Computed values

crystal  symmetry  system  method  remark  result
PdPbS  Pca21  -  PBEsol  -  bulk modulus 99 GPa
Hf3Ge2  P4/mbm, tetragonal  under biaxial strain of -2.4% in the (001) plane  HSE06  -  volume 18.3 Å³/atom
TiNb2MoS8  Imm2  at 1 GPa  TM  -  calculated band gap 0.00 eV
GdIn2  P6/mmm, hexagonal  -  HSE06  doubtful: it includes the strain energy of another functional's geometry  formation energy -0.49 eV/atom
PbNb2O2F8  P-1, triclinic  -  HSE06  -  calculated band gap 5.50 eV
Ce2PdIn8  P4/mmm  +1.5% uniaxial strain along [100]  PET-OMat-S (machine-learned potential)  -  volume 25.3 Å³/atom
HfNb3Mo3Al  R3, rhombohedral  -  MACE-MPA-0 (machine-learned potential)  -  shear modulus (Hill average) 60.47 GPa; Young's modulus (Hill average) 162.7 GPa; elastic constant C11 250.1 GPa; elastic constant C12 129.9 GPa; elastic constant C13 145.8 GPa; elastic constant C33 229.1 GPa
AuS2Cl  C222_1, orthorhombic  [100] axis strained uniaxially by +1%  PET-OMAD-S+D3(BJ) (machine-learned potential)  doubtful: it relaxed to a cell whose proportions differ from the given one's by over 8%  volume 22.4 Å³/atom